{"formula": "Sc3Sb2Te", "sg": "C2/m, no. 12", "xc": "PET-MAD-S 1.6 (machine-learned potential)", "energy of formation [eV per atom]": -1.2}
{"formula": "HfTiMn2Cu8Ga4", "sg": "I4/mmm, no. 139", "xc": "PET-OMat-S (machine-learned potential)", "energy of formation [eV per atom]": -0.1}
{"formula": "TiVInC", "sg": "P63mc, no. 186", "xc": "MACE-MPA-0 (machine-learned potential)", "energy of formation [eV per atom]": -0.5}
{"formula": "Al3GaO4", "sg": "C2, no. 5", "xc": "LDA", "remark": "doubtful: it includes the strain energy of another functional's geometry", "energy of formation [eV per atom]": -2.5}
{"formula": "TiTa2Nb2", "sg": "C2/m, no. 12", "xc": "HSE06", "remark": "doubtful: it includes the strain energy of another functional's geometry", "energy of formation [eV per atom]": 0.0}
{"formula": "V5W3Pd4", "sg": "I4mm, no. 107", "xc": "vdW-DF2", "remark": "doubtful: it includes the strain energy of another functional's geometry", "energy of formation [eV per atom]": 0.1}
{"formula": "Nb12Se3S", "sg": "Fm-3, no. 202", "xc": "MS-PBEl", "remark": "doubtful: it includes the strain energy of another functional's geometry", "energy of formation [eV per atom]": -0.2}
{"formula": "Zr6BSb2", "sg": "P-62m, no. 189", "xc": "r²SCAN", "energy of formation [eV per atom]": -0.7}
{"formula": "Ta3NbNi2Si4", "sg": "Cm, no. 8", "xc": "PBEsol", "energy of formation [eV per atom]": -0.7}
{"formula": "Cs4Li4Se3S", "sg": "Cm, no. 8", "xc": "HSE06", "energy of formation [eV per atom]": -1.1}
{"formula": "Sr2ZrMnO6", "sg": "Fm-3m, no. 225", "xc": "PBEsol", "remark": "not the ground state", "energy of formation [eV per atom]": -2.9}
{"formula": "Ag12SiGeS2O16", "sg": "I-4m2, no. 119", "xc": "N12", "remark": "doubtful: it includes the strain energy of another functional's geometry", "energy of formation [eV per atom]": -0.9}
{"formula": "UB12 (uranium dodecaboride)", "sg": "Fm-3m, no. 225", "xc": "r²SCAN", "energy of formation [eV per atom]": -0.3, "measured": "formation enthalpy -103.5 kcal/mol (298 K)"}
{"formula": "SnGeSe4", "sg": "P21/m, no. 11", "case": "sheet, 1 layer", "xc": "rev-vdW-DF2", "energy of formation [eV per atom]": -0.1}
{"formula": "Cu2VSe2S2", "sg": "Cmm2", "xc": "r²SCAN+D3(BJ)", "energy of formation [eV per atom]": -0.5}
{"formula": "Cd4LaLi", "sg": "Pmma, no. 51", "xc": "r²SCAN", "energy of formation [eV per atom]": -0.3}
{"formula": "Co2Ge3O8", "sg": "C2/m, no. 12", "xc": "r²SCAN", "energy of formation [eV per atom]": -1.6}
{"formula": "AgGeSeS2", "sg": "C2/m, no. 12", "xc": "PET-OMat-S (machine-learned potential)", "remark": "doubtful: it includes the strain energy of another functional's geometry", "energy of formation [eV per atom]": -0.1}
{"formula": "GaGeO3", "sg": "P-31m, no. 162", "xc": "HSE06", "energy of formation [eV per atom]": -1.8}
{"formula": "H-type lanthanum pyrosilicate", "sg": "P-1, no. 2", "xc": "PBEsol", "energy of formation [eV per atom]": -3.3}
{"formula": "TaNi4Ga", "sg": "C2/m, no. 12", "xc": "optB88-vdW", "remark": "doubtful: it includes the strain energy of another functional's geometry", "energy of formation [eV per atom]": -0.3}
{"formula": "SrWO4 (strontium tungsten oxide)", "sg": "P2/c, no. 13", "xc": "r²SCAN", "energy of formation [eV per atom]": -2.8, "measured": "SrWO4 (tetragonal, I41/a): formation enthalpy -1639.7 kJ/mol (298 K)"}
{"formula": "Mg2CdO3", "sg": "Cc", "xc": "MACE-MPA-0 (machine-learned potential)", "energy of formation [eV per atom]": -2.2}
{"formula": "NiPt3Pd8Tl4", "sg": "I4/mmm, no. 139", "xc": "MACE-MPA-0 (machine-learned potential)", "energy of formation [eV per atom]": -0.1}